Simulation summary

Calculations on AgZnTaO4 (I-4) with CHGNet 0.3.0 (machine-learned potential) yield a bulk modulus of 41 GPa.
With rev-vdW-DF2, we obtain for NS2 (Im-3) a Poisson's ratio (Hill average) of 0.305.
Calculations on Zn2Al2S2Se3 (P-3m1) with LDA (remark: doubtful: it includes the strain energy of another functional's geometry) yield a formation energy of -0.81 eV/atom.
Calculations on K3AsP2 (C2/c) (+1.6% uniaxial strain along [100]) with HSE06 yield a calculated smallest direct gap of 1.339 eV.
With HSE06+D3(BJ), we obtain for C5H10N2O6 (P2_1) (at 8 GPa) a calculated band gap of 6.44 eV.
With r2SCAN+rVV10, we obtain for La4Bi3Te (P2/c) (+1% biaxial strain in the (100) plane) a volume of 36.0 Å³/atom.
With PBEsol, we obtain for Y2SnGeO7 (Cm) (remark: doubtful) a hole mass (harmonic mean over directions) of 2.343 m_e.
With HSE06, we obtain for Li2SrPH (Cmcm) a calculated band gap of 2.17 eV.
Calculations on MnRu2PtNi4 (P4/mmm) with MACE-MPA-0 (machine-learned potential) yield a lowest optical phonon at the zone centre (negative if imaginary) of 104.5 cm⁻¹.
With HSE06, we obtain for In2Ga2BAs5 (Imm2) (Imm2 order with 20% unlike pairs) a density of 5.477 g/cm³ and a mean distance to the nearest neighbour of 2.428 Å.
Calculations on Mn3ZnSeTe3 (P3m1) with PET-OMat-S (machine-learned potential) (remark: without LO-TO splitting) yield a highest zone-center phonon frequency of 215 cm-1.
With SOGGA, we obtain for Cs4MgCdPb2 (C2/m) a bulk modulus of 11 GPa.
With MACE-MPA-0 (machine-learned potential), we obtain for Mg2RuH6 (Fm-3m) (+1% uniaxial strain along [111]) a volume of 8.2 Å³/atom.
With PET-OMat-S (machine-learned potential), we obtain for Y3CoO (P4/mbm) an elastic constant C44 of 41.87 GPa, a Poisson's ratio (Hill average) of 0.259, a longitudinal speed of sound in a polycrystal of 4.862 km/s, a transverse speed of sound in a polycrystal of 2.774 km/s and an elastic Debye temperature of 334.0 K.
With GW (G0W0@r2SCAN), we obtain for Pb3GeSe4 (I4/mmm) (on the lattice of Pb3SnSe4) a calculated band gap of 0.82 eV.
With WC, we obtain for NaSe (sodium diselenide) (Cmce) a hole mass (harmonic mean over directions) of 0.914 m_e.